Computed values

ordered Hf<sub>0.5</sub>Zr<sub>0.5</sub>O<sub>2</sub> (space group Pc), Mg<sub>Hf</sub>–N<sub>O</sub> complex, polar orthorhombic phase, Hf and Zr in alternate (001) planes, charge +2, spin 1/2, on the O site with 2 Hf and 1 Zr at a mean 2.11 Å, about C1 symmetry, nucleus: Mg with 6 O at 1.93 to 2.33 Å and 1 N at 2.30 Å, part of the defect, 2.3 Å from the atom with the most spin | HSE06 (remark: the isotropic part lacks core polarization) | smallest-magnitude principal value of the ²⁵Mg hyperfine tensor 1.40 MHz | ²⁵Mg principal hyperfine coupling constant of intermediate magnitude 1.57 MHz | largest-magnitude ²⁵Mg A-tensor eigenvalue 2.02 MHz
cubic diamond (C), Mg<sub>C</sub>–H<sub>i</sub> complex, charge +1, spin 1, about C3v symmetry, nucleus: Mg with 1 H at 1.58 Å and 10 C at 1.82 to 2.59 Å, part of the defect, 1.82 Å from the atom with the most spin | HSE06 (remark: the isotropic part lacks core polarization) | smallest-magnitude principal value of the ²⁵Mg hyperfine tensor 13.4 MHz | ²⁵Mg principal hyperfine coupling constant of intermediate magnitude 13.4 MHz | largest-magnitude ²⁵Mg A-tensor eigenvalue 23.3 MHz
bixbyite In2O3 (space group Ia-3), Hf on In's site next to Mg on In's site, charge +1, spin 1/2, on the In site with 6 O at a mean 2.18 Å and the In site with 6 O at a mean 2.19 Å, about C1 symmetry, nucleus: Mg with 6 O at 2.12 to 2.20 Å, part of the defect, 2.18 Å from the atom with the most spin | HSE06 (remark: the isotropic part lacks core polarization) | smallest-magnitude principal value of the ²⁵Mg hyperfine tensor 1.57 MHz | ²⁵Mg principal hyperfine coupling constant of intermediate magnitude 2.25 MHz | largest-magnitude ²⁵Mg A-tensor eigenvalue 2.25 MHz
α-Al<sub>2</sub>O<sub>3</sub> (space group R-3c), Mg<sub>Al</sub>–Mg<sub>Al</sub> complex, charge +1, spin 3/2, about C1 symmetry, nucleus: Mg with 6 O at 1.94 to 2.18 Å, part of the defect, 1.99 Å from the atom with the most spin | HSE06 (remark: the ground state is unsure; the isotropic part lacks core polarization) | smallest-magnitude principal value of the ²⁵Mg hyperfine tensor 1.46 MHz | ²⁵Mg principal hyperfine coupling constant of intermediate magnitude 2.23 MHz | largest-magnitude ²⁵Mg A-tensor eigenvalue 2.57 MHz